Computed values

Calculations on MoO2Cl2 adsorbed on a full inhibitor layer of (dimethylamino)trimethylsilane (bound by SiMe3(NMe2) + H* → SiC3H9* + C2H7N; 2.7 per nm²) on amorphous Al₂O₃ with 7.2×10¹⁴ OH/cm² (1.11 nm² cell) with transition-state theory on rev-vdW-DF2//r2SCAN+rVV10 (remark: not checked against measurements; one patch of a glass that a learned potential made; the slab has a lower form; with estimated vibrations) yield a log10 of the rate constant of molecular desorption in s⁻¹ (250 °C) of 12.9. Calculations on H2 adsorbed on hydroxylated monoclinic ZrO2(-111), with 4.5 bridging OH per nm², carrying the product of O-H* + MoO2Cl2 → O-MoO2Cl* + HCl (1.33 nm² cell) with transition-state theory on HSE06-D3(BJ)//r2SCAN+rVV10 (remark: not checked against measurements; the precursor's own reaction is doubtful) yield a log10 of the rate constant of molecular desorption in s⁻¹ (150 °C) of 12.7 and a log10 of the rate constant of molecular desorption in s⁻¹ (250 °C) of 13.0. Calculations on HfI4 adsorbed on a full inhibitor layer of acetylacetone (enol) (bound by Hacac + OH* → C5H7O2* + H2O; 3.3 per nm²) on amorphous HfO2 with 6.7 OH per nm² (1.19 nm² cell) with transition-state theory on HSE06-D3(BJ)//r2SCAN+rVV10 (remark: not checked against measurements; one patch of a glass that a learned potential made; the adsorbed precursor has a lower state, perhaps behind a barrier; with estimated vibrations) yield a log10 of the rate constant of molecular desorption in s⁻¹ (150 °C) of 9.3, a log10 of the rate constant of molecular desorption in s⁻¹ (250 °C) of 11.0 and a log10 of the rate constant of molecular desorption in s⁻¹ (350 °C) of 12.1. With transition-state theory on r2SCAN+rVV10, we obtain for (2,4-dimethylpentadienyl)(ethylcyclopentadienyl)ruthenium adsorbed on a full inhibitor layer of pyridine (bound by pyridine → C5H4N* + ½ H2; 4.5 per nm²) on bare TiN(100) (1.78 nm² cell) (remark: not checked against measurements; with estimated vibrations) a log10 of the rate constant of molecular desorption in s⁻¹ (150 °C) of 12.6. With transition-state theory on r2SCAN+rVV10, we obtain for MoO2Cl2 adsorbed on a full inhibitor layer of butanethiol (bound by BuSH → C4H9S* + ½ H2; 6.1 per nm²) on clean (0001) surface of cobalt (1.47 nm² cell) (remark: not checked against measurements; with estimated vibrations) a log10 of the rate constant of molecular desorption in s⁻¹ (250 °C) of 12.6. Calculations on methoxo(methyl)bis(methylcyclopentadienyl)hafnium adsorbed on a full inhibitor layer of (dimethylamino)trimethylsilane (bound by SiMe3(NMe2) + H* → SiC3H9* + C2H7N; 2.8 per nm²) on amorphous SiO₂ with 4.1×10¹⁴ OH/cm² (1.45 nm² cell) with transition-state theory on HSE06-D3(BJ)//r2SCAN+rVV10 (remark: not checked against measurements; one patch of a glass that a learned potential made; the slab has a lower form; with estimated vibrations) yield a log10 of the rate constant of molecular desorption in s⁻¹ (150 °C) of 10.8 and a log10 of the rate constant of molecular desorption in s⁻¹ (250 °C) of 12.3. With transition-state theory on r2SCAN+rVV10, we obtain for tricarbonyl(2,3-dimethylbutadiene)ruthenium adsorbed on a full inhibitor layer of butanal (bound by butanal → C4H7O* + ½ H2; 3.8 per nm²) on clean (0001) surface of ruthenium (1.57 nm² cell) (remark: not checked against measurements; with estimated vibrations) a log10 of the rate constant of molecular desorption in s⁻¹ (150 °C) of 12.5. Calculations on SiCl4 adsorbed on dimerized Si(100)-(2×1) surface saturated with one H atom per dimer atom (1.18 nm² cell) with transition-state theory on optB88-vdW//r2SCAN+rVV10 (remark: not checked against measurements) yield a log10 of the rate constant of molecular desorption in s⁻¹ (150 °C) of 11.9, a log10 of the rate constant of molecular desorption in s⁻¹ (250 °C) of 12.6 and a log10 of the rate constant of molecular desorption in s⁻¹ (350 °C) of 13.1.